{"formula": "MoSSe", "sg": "P3m1", "case": "As_Se (site 1 of 3), 8.33% As substitution", "xc": "DD-RSH-CAM", "remark": "doubtful", "net magnetic moment of the simulation cell (spin only) [μB]": 0.002, "maximum atom-resolved spin moment [μB]": 0.006}
{"formula": "Pb4TeSO10", "sg": "Cm", "xc": "DFT (r2SCAN)", "average distance from S to its 4 nearest neighbors [Å]": 1.490, "average distance from Te to its 4 nearest neighbors [Å]": 1.817}